Calculated properties

[PBEsol] intermetallic Cu2PdSn [No. 11], -0.5% (001) biaxial strain: mean density of states in a window of roughly ±0.2 eV centred on EF = 0.355 states/eV per atom, strain energy Es = 0.410 meV per atom, average of the two in-plane principal stresses (tension taken as positive) = -0.856 GPa
[r2SCAN] ZnGeAs2 (zinc germanium diarsenide) [No. 160], sheared by +5.4% between the [1-100] and [0001] axes (remark: doubtful: the k-mesh, or the interpolation on it, may be too coarse): mean density of states in a window of roughly ±0.2 eV centred on EF = 0.125 states/eV per atom
[PBEsol] TiVMoN3 [P3m1], at 3 GPa: mean density of states in a window of roughly ±0.2 eV centred on EF = 0.517 states/eV per atom
[LDA] chromium palladium nitride Cr3PdN [No. 221] (remark: doubtful): mean density of states in a window of roughly ±0.2 eV centred on EF = 1.371 states/eV per atom
[LDA] NbTaCN [No. 187], -1% (0001) biaxial strain: mean density of states in a window of roughly ±0.2 eV centred on EF = 0.479 states/eV per atom
[r2SCAN] platinum nickel germanide PtNiGe2 [No. 26], under uniaxial strain of +2.4% in the [010] direction, other dimensions fixed: mean density of states in a window of roughly ±0.2 eV centred on EF = 0.283 states/eV per atom
[PBE+rVV10L] Mn6IrFeN2 [Fm-3m]: mean density of states in a window of roughly ±0.2 eV centred on EF = 1.246 states/eV per atom, near-EF spin polarization = 10.18 %, largest local magnetic moment (spin contribution) = 2.816 μ_B
[SCC-DFTB (tight binding)] Ag (metallic silver) [No. 166], under uniaxial strain of +3% in the [1-100] direction, other dimensions fixed: mean density of states in a window of roughly ±0.2 eV centred on EF = 0.352 states/eV per atom, avg. Fermi velocity vF = 11.09 10⁵ m/s, strain energy Es = 6.975 meV per atom, longitudinal stress in uniaxial tension (+) or compression (−) = 3.550 GPa
[PBE] iron nickel aluminum antimonide Fe3Ni3AlSb [No. 38], -0.75% (001) biaxial strain: mean density of states in a window of roughly ±0.2 eV centred on EF = 0.758 states/eV per atom, near-EF spin polarization = -26.30 %, largest local magnetic moment (spin contribution) = 2.015 μ_B
[r2SCAN] intermetallic Mg4Ag3Au [No. 229], -0.75% (001) biaxial strain (remark: doubtful): mean density of states in a window of roughly ±0.2 eV centred on EF = 0.281 states/eV per atom
[PBE] platinum palladium ruthenium silicide Pt2PdRuSi4 [No. 6]: mean density of states in a window of roughly ±0.2 eV centred on EF = 0.279 states/eV per atom
[LDA] Pt2Ni2GeSi3 [P4mm], +2% biaxial strain in the (001) plane, other dimensions held: mean density of states in a window of roughly ±0.2 eV centred on EF = 0.288 states/eV per atom
[LDA] AgInSe2 (AISe) [No. 166], +2.4% uniaxial deformation along [1-100]: mean density of states in a window of roughly ±0.2 eV centred on EF = 0.372 states/eV per atom, avg. Fermi velocity vF = 4.886 10⁵ m/s
[LDA] TaNbCSi [No. 160], cell parameters taken from ZrTaCSi: mean density of states in a window of roughly ±0.2 eV centred on EF = 0.691 states/eV per atom, avg. Fermi velocity vF = 4.838 10⁵ m/s
[LDA] HfWN2 [P-6m2], at 2 GPa: mean density of states in a window of roughly ±0.2 eV centred on EF = 0.245 states/eV per atom, avg. Fermi velocity vF = 2.875 10⁵ m/s
[PBEsol] ZrC (zirconium(IV) carbide) [No. 225], cell parameters taken from TiC: mean density of states in a window of roughly ±0.2 eV centred on EF = 0.125 states/eV per atom, G_VRH = 268.2 GPa, E_VRH = 696.7 GPa, second-order elastic constant C11 = 1210 GPa, second-order elastic constant C12 = 261.4 GPa, second-order elastic constant C44 = 179.6 GPa [experiment: unstrained ZrC (cubic, Fm-3m): shear modulus 170 GPa (polycrystal, 293 K), Young's modulus 390 GPa (300 to 700 K)]
[PBEsol] multilayer Ti3C2 MXene, external pressure of 8 GPa (remark: doubtful): mean density of states in a window of roughly ±0.2 eV centred on EF = 0.275 states/eV per atom
[LDA] SnSeTe, freestanding sheet: mean density of states in a window of roughly ±0.2 eV centred on EF = 0.402 states/eV per atom
[PBE] fluorite-type CoSi2 [Fm-3m]: mean density of states in a window of roughly ±0.2 eV centred on EF = 0.348 states/eV per atom, avg. Fermi velocity vF = 7.426 10⁵ m/s
[r²SCAN+D4] LaSbN2I2 [Pmm2] (remark: doubtful: the average over energy may be far from the value at the Fermi level itself, and can even change the other way): mean density of states in a window of roughly ±0.2 eV centred on EF = 0.223 states/eV per atom
[PBE] Cu3AsSe4 [No. 121], +1.5% (100) biaxial strain: mean density of states in a window of roughly ±0.2 eV centred on EF = 0.410 states/eV per atom, strain energy Es = 2.056 meV per atom, average of the two in-plane principal stresses (tension taken as positive) = 0.989 GPa
[PBEsol] FePt3B4 [Pm], on the lattice of FeNi3B4: mean density of states in a window of roughly ±0.2 eV centred on EF = 0.295 states/eV per atom
[PBEsol] ruthenium tungsten oxide RuWO5 [No. 107], sheared by +2.25% between the [100] and [001] axes: mean density of states in a window of roughly ±0.2 eV centred on EF = 0.588 states/eV per atom, near-EF spin polarization = -8.99 %, largest local magnetic moment (spin contribution) = 0.406 μ_B, strain energy Es = 0.307 meV per atom, tangential stress = 0.284 GPa
[PBEsol] ordered Ta0.25Nb0.75N [No. 187], -1.5% uniaxial deformation along [0001]: mean density of states in a window of roughly ±0.2 eV centred on EF = 0.104 states/eV per atom, strain energy Es = 6.051 meV per atom, longitudinal stress in uniaxial tension (+) or compression (−) = -11.96 GPa
[r2SCAN] intermetallic Be2Ta3 [No. 127]: mean density of states in a window of roughly ±0.2 eV centred on EF = 0.711 states/eV per atom
[r2SCAN] tin silicide SnSi2 [No. 74], external pressure of 3 GPa: mean density of states in a window of roughly ±0.2 eV centred on EF = 0.115 states/eV per atom
[PBEsol] NbSF2 [No. 123], -4.5% (001) biaxial strain: mean density of states in a window of roughly ±0.2 eV centred on EF = 0.377 states/eV per atom, avg. Fermi velocity vF = 5.847 10⁵ m/s, strain energy Es = 80.86 meV per atom, average of the two in-plane principal stresses (tension taken as positive) = -16.60 GPa
[MS2] B2 RuAl: mean density of states in a window of roughly ±0.2 eV centred on EF = 0.779 states/eV per atom, avg. Fermi velocity vF = 5.608 10⁵ m/s
[LDA] Sn4C3Ge [No. 156]: mean density of states in a window of roughly ±0.2 eV centred on EF = 0.260 states/eV per atom
[PBEsol] FeCoPdNi [Pmmm], +2.4% shear strain between [001] and [100]: mean density of states in a window of roughly ±0.2 eV centred on EF = 0.728 states/eV per atom, near-EF spin polarization = -61.28 %, largest local magnetic moment (spin contribution) = 2.848 μ_B, strain energy Es = 2.832 meV per atom, tangential stress = 3.261 GPa
[LDA] HfSnVTe6 [P3m1]: mean density of states in a window of roughly ±0.2 eV centred on EF = 0.623 states/eV per atom, near-EF spin polarization = 40.26 %, largest local magnetic moment (spin contribution) = 1.374 μ_B
[PBEsol] tulameenite (CuPt2Fe) (remark: not the ground state): mean density of states in a window of roughly ±0.2 eV centred on EF = 0.763 states/eV per atom, avg. Fermi velocity vF = 3.595 10⁵ m/s, near-EF spin polarization = -59.58 %, largest local magnetic moment (spin contribution) = 3.136 μ_B, free-carrier plasma energy averaged over all directions = 6.014 eV, in-plane Drude plasma frequency = 5.921 eV